Relaxed structures from a DFT study of As on Ge's site next to Si on Ge's site in Ge (Fd-3m); at the measured lattice

They can include metastable forms, forms that only their symmetry keeps from distorting, and reference structures, such as a clean host or a free molecule. Many lattices were held, and may come from another functional. Learned potentials proposed many of the starting structures, and made any amorphous part.

A supercell with the defect (1 As, 62 Ge and 1 Si atoms, charge +1), relaxed in r2SCAN:
64
Lattice="-11.3141 0.0001 0 -0.0001 11.3155 0 0 0 -11.3156" pbc="T T T"
Ge -10.62 0.704 -10.603
Ge -4.946 0.7 -10.613
Ge -7.78 3.539 -10.611
Ge -2.124 3.523 -10.603
Ge -10.605 6.364 -10.612
Ge -4.954 6.363 -10.605
Ge -7.78 9.19 -10.604
Ge -2.129 9.198 -10.613
Ge -6.361 2.124 -9.197
Ge -0.71 2.119 -9.189
Ge -3.538 4.948 -9.198
Ge -9.186 4.957 -9.2
Ge -6.365 7.779 -9.193
Ge -0.704 7.783 -9.197
Ge -9.195 10.607 -9.198
Ge -3.541 10.604 -9.194
Ge -7.78 0.699 -7.778
Ge -2.128 0.701 -7.784
Ge -10.604 3.539 -7.795
Ge -4.948 3.538 -7.778
Ge -7.778 6.366 -7.781
Ge -2.129 6.363 -7.777
Ge -10.605 9.197 -7.778
Ge -4.954 9.19 -7.778
Ge -9.185 2.149 -6.372
Ge -3.545 2.101 -6.368
Ge -6.358 4.957 -6.371
Ge -0.68 4.958 -6.372
Ge -9.186 7.786 -6.371
Ge -3.537 7.784 -6.362
Ge -6.36 10.607 -6.362
Ge -0.728 10.599 -6.368
Ge -10.583 0.682 -4.974
Ge -7.763 3.539 -4.954
Ge -2.147 3.56 -4.974
Ge -10.604 6.381 -4.954
Ge -4.947 6.364 -4.953
Ge -7.78 9.197 -4.953
Ge -4.955 0.705 -4.938
Ge -2.124 9.189 -4.938
Ge -9.186 4.957 -3.563
Ge -6.369 2.119 -3.533
As -0.737 2.092 -3.506
Ge -3.545 4.953 -3.515
Ge -6.361 7.783 -3.539
Ge -0.71 7.775 -3.533
Ge -9.19 10.599 -3.515
Ge -3.516 10.628 -3.528
Ge -7.774 0.701 -2.115
Si -2.142 0.687 -2.101
Ge -4.955 3.523 -2.119
Ge -10.584 3.559 -2.096
Ge -7.781 6.363 -2.114
Ge -2.128 6.37 -2.115
Ge -10.62 9.189 -2.119
Ge -4.946 9.198 -2.115
Ge -9.19 2.101 -0.698
Ge -3.516 2.114 -0.726
Ge -6.36 4.948 -0.705
Ge -0.728 4.953 -0.697
Ge -9.195 7.784 -0.706
Ge -3.541 7.78 -0.702
Ge -6.364 10.603 -0.702
Ge -0.715 10.628 -0.726

A supercell with the defect (1 As, 62 Ge and 1 Si atoms, charge +1), relaxed in HSE06:
64
Lattice="-11.3141 0.0001 0 -0.0001 11.3155 0 0 0 -11.3156" pbc="T T T"
Ge -10.618 0.704 -10.604
Ge -4.948 0.701 -10.611
Ge -7.781 3.538 -10.611
Ge -2.124 3.525 -10.605
Ge -10.605 6.362 -10.611
Ge -4.953 6.364 -10.606
Ge -7.78 9.191 -10.606
Ge -2.128 9.196 -10.611
Ge -6.362 2.125 -9.196
Ge -0.708 2.122 -9.192
Ge -3.537 4.949 -9.198
Ge -9.186 4.957 -9.199
Ge -6.363 7.781 -9.195
Ge -0.704 7.781 -9.196
Ge -9.194 10.607 -9.198
Ge -3.538 10.606 -9.194
Ge -7.783 0.7 -7.775
Ge -2.125 0.704 -7.785
Ge -10.605 3.539 -7.792
Ge -4.948 3.539 -7.777
Ge -7.777 6.367 -7.782
Ge -2.129 6.361 -7.775
Ge -10.605 9.196 -7.777
Ge -4.953 9.191 -7.778
Ge -9.189 2.147 -6.369
Ge -3.542 2.102 -6.368
Ge -6.359 4.957 -6.371
Ge -0.682 4.955 -6.369
Ge -9.186 7.785 -6.371
Ge -3.537 7.784 -6.363
Ge -6.36 10.607 -6.363
Ge -0.727 10.602 -6.368
Ge -10.589 0.683 -4.969
Ge -7.766 3.539 -4.953
Ge -2.145 3.554 -4.969
Ge -10.605 6.378 -4.953
Ge -4.947 6.362 -4.953
Ge -7.781 9.196 -4.953
Ge -4.954 0.705 -4.939
Ge -2.124 9.19 -4.939
Ge -9.189 4.954 -3.561
Ge -6.366 2.122 -3.536
As -0.74 2.088 -3.503
Ge -3.542 4.954 -3.516
Ge -6.362 7.781 -3.539
Ge -0.708 7.778 -3.536
Ge -9.19 10.602 -3.516
Ge -3.517 10.627 -3.528
Ge -7.773 0.704 -2.118
Si -2.143 0.686 -2.1
Ge -4.954 3.525 -2.119
Ge -10.59 3.553 -2.098
Ge -7.783 6.361 -2.115
Ge -2.125 6.371 -2.118
Ge -10.618 9.19 -2.119
Ge -4.948 9.196 -2.115
Ge -9.19 2.102 -0.7
Ge -3.517 2.114 -0.725
Ge -6.36 4.949 -0.706
Ge -0.727 4.954 -0.701
Ge -9.195 7.784 -0.706
Ge -3.538 7.78 -0.704
Ge -6.364 10.606 -0.704
Ge -0.715 10.627 -0.725

A supercell with the defect (1 As, 62 Ge and 1 Si atoms, charge +1), relaxed in PBEsol:
64
Lattice="-11.3141 0.0001 0 -0.0001 11.3155 0 0 0 -11.3156" pbc="T T T"
Ge -10.619 0.705 -10.604
Ge -4.949 0.7 -10.609
Ge -7.781 3.539 -10.612
Ge -2.124 3.524 -10.604
Ge -10.605 6.362 -10.612
Ge -4.953 6.363 -10.606
Ge -7.78 9.191 -10.606
Ge -2.129 9.195 -10.609
Ge -6.363 2.127 -9.195
Ge -0.708 2.121 -9.191
Ge -3.537 4.949 -9.198
Ge -9.185 4.958 -9.2
Ge -6.362 7.781 -9.195
Ge -0.703 7.781 -9.195
Ge -9.194 10.607 -9.198
Ge -3.538 10.606 -9.194
Ge -7.783 0.699 -7.775
Ge -2.126 0.703 -7.784
Ge -10.604 3.539 -7.794
Ge -4.947 3.539 -7.777
Ge -7.777 6.367 -7.782
Ge -2.13 6.361 -7.776
Ge -10.605 9.197 -7.777
Ge -4.953 9.191 -7.778
Ge -9.187 2.149 -6.371
Ge -3.543 2.102 -6.368
Ge -6.357 4.958 -6.372
Ge -0.68 4.956 -6.371
Ge -9.185 7.786 -6.372
Ge -3.537 7.784 -6.363
Ge -6.359 10.608 -6.363
Ge -0.727 10.601 -6.368
Ge -10.586 0.683 -4.972
Ge -7.764 3.539 -4.954
Ge -2.146 3.558 -4.972
Ge -10.604 6.379 -4.954
Ge -4.947 6.362 -4.953
Ge -7.781 9.198 -4.953
Ge -4.954 0.705 -4.939
Ge -2.124 9.189 -4.939
Ge -9.188 4.956 -3.563
Ge -6.367 2.121 -3.535
As -0.741 2.088 -3.503
Ge -3.543 4.953 -3.516
Ge -6.363 7.781 -3.54
Ge -0.708 7.776 -3.535
Ge -9.19 10.601 -3.516
Ge -3.519 10.625 -3.529
Ge -7.774 0.703 -2.117
Si -2.147 0.682 -2.096
Ge -4.955 3.524 -2.119
Ge -10.587 3.556 -2.098
Ge -7.783 6.36 -2.114
Ge -2.126 6.37 -2.117
Ge -10.619 9.189 -2.119
Ge -4.949 9.195 -2.115
Ge -9.19 2.102 -0.7
Ge -3.519 2.115 -0.723
Ge -6.359 4.949 -0.706
Ge -0.727 4.953 -0.7
Ge -9.194 7.784 -0.706
Ge -3.538 7.78 -0.704
Ge -6.364 10.606 -0.704
Ge -0.714 10.625 -0.723

A supercell with the defect (1 As, 62 Ge and 1 Si atoms, charge +1), relaxed in RPBE:
64
Lattice="-11.3141 0.0001 0 -0.0001 11.3155 0 0 0 -11.3156" pbc="T T T"
Ge -10.62 0.705 -10.605
Ge -4.947 0.701 -10.611
Ge -7.781 3.538 -10.613
Ge -2.124 3.523 -10.605
Ge -10.605 6.362 -10.613
Ge -4.953 6.363 -10.606
Ge -7.78 9.191 -10.606
Ge -2.128 9.196 -10.611
Ge -6.362 2.126 -9.196
Ge -0.708 2.121 -9.191
Ge -3.537 4.948 -9.199
Ge -9.186 4.958 -9.2
Ge -6.363 7.781 -9.195
Ge -0.703 7.781 -9.196
Ge -9.195 10.607 -9.199
Ge -3.539 10.605 -9.194
Ge -7.783 0.7 -7.776
Ge -2.126 0.703 -7.785
Ge -10.604 3.539 -7.795
Ge -4.946 3.538 -7.777
Ge -7.777 6.367 -7.782
Ge -2.129 6.361 -7.776
Ge -10.605 9.198 -7.777
Ge -4.953 9.191 -7.778
Ge -9.188 2.149 -6.37
Ge -3.543 2.102 -6.367
Ge -6.358 4.958 -6.372
Ge -0.681 4.955 -6.37
Ge -9.186 7.786 -6.372
Ge -3.537 7.785 -6.362
Ge -6.359 10.608 -6.362
Ge -0.727 10.601 -6.367
Ge -10.587 0.684 -4.971
Ge -7.764 3.539 -4.954
Ge -2.145 3.556 -4.971
Ge -10.604 6.38 -4.954
Ge -4.946 6.362 -4.953
Ge -7.781 9.198 -4.953
Ge -4.953 0.705 -4.938
Ge -2.124 9.191 -4.938
Ge -9.188 4.955 -3.563
Ge -6.367 2.121 -3.535
As -0.743 2.086 -3.5
Ge -3.543 4.953 -3.515
Ge -6.362 7.781 -3.54
Ge -0.709 7.776 -3.535
Ge -9.191 10.601 -3.515
Ge -3.515 10.629 -3.525
Ge -7.774 0.703 -2.118
Si -2.144 0.684 -2.099
Ge -4.953 3.523 -2.119
Ge -10.588 3.556 -2.098
Ge -7.783 6.361 -2.115
Ge -2.126 6.37 -2.118
Ge -10.62 9.191 -2.119
Ge -4.947 9.197 -2.116
Ge -9.191 2.101 -0.7
Ge -3.515 2.111 -0.727
Ge -6.359 4.948 -0.706
Ge -0.728 4.953 -0.7
Ge -9.195 7.784 -0.706
Ge -3.539 7.78 -0.704
Ge -6.364 10.605 -0.704
Ge -0.718 10.629 -0.728
